Simulation summary

At the r2SCAN level, Ga2S2Te (I41md) (-0.5% uniaxial strain along [100]) (remark: doubtful) shows an electron band mass of 0.42 m0.

At the rVV10 level, Ta5Cr3 (P4/mmm) shows an electronic density of states near the Fermi level (within about 0.2 eV) of 1.167 states/eV per atom.

According to LAK, rhombohedral Ag3Cu2NiIn2 (R3m, #160) (at 20 GPa) has an electronic density of states near the Fermi level (within about 0.2 eV) of 0.253 states/eV per atom.

According to PBEsol, monoclinic Zn2ScAl3O8 (Cm, #8) has a volume per atom of 10.3 A^3/atom.

According to SevenNet-l3i5 (machine-learned potential), LuGaH4F2 (I4/mmm) has a minimum optical phonon frequency ω_min at the Γ point (imaginary modes negative) of -299.0 cm⁻¹.

At the BLYP level, orthorhombic Co5CuAg6 (Cmmm, #65) shows an electronic density of states near the Fermi level (within about 0.4 eV) of 1.081 states/eV per atom, a near-EF spin polarization of -74.60 % and a max. atomic spin moment ms of 1.765 μB.

According to HSE06, hexagonal Nb2Mn3Au (P63/mmc, #194) has a volume per atom of 14.0 A^3/atom.

At the PBEsol level, rhombohedral Lu3InO6 (R-3, #148) (remark: doubtful) shows a hole conductivity effective mass (directional harmonic mean) of 2.665 m0.

At the HSE06 level, hexagonal YRu2Li3 (P6/mmm, #191) shows an electronic density of states near the Fermi level (within about 0.2 eV) of 0.395 states/eV per atom, a near-EF spin polarization of -4.51 % and a max. atomic spin moment ms of 0.872 μB.

According to PBE+U, Rb2Mn3O4 (C2/c) has a magnetic moment per atom of 0.00 μ_B/atom.

At the r²SCAN+rVV10 level, orthorhombic HNiSe2 (Pmn21, #31) shows an optical reflectivity at a wavelength of 589 nm of 44.20 %, an index of refraction n for 589 nm light of 2.698, a k at 589 nm of 2.380, an index of refraction n for 193 nm light of 1.587 and a k at 193 nm of 0.890.

At the PBEsol level, tetragonal Ba2PrRuO6 (P4/mmm, #123) (P4/mmm order with 67% unlike pairs) shows a mass density of 6.999 g/cm^3 and a mean nearest-neighbour (NN) spacing of 2.204 Å.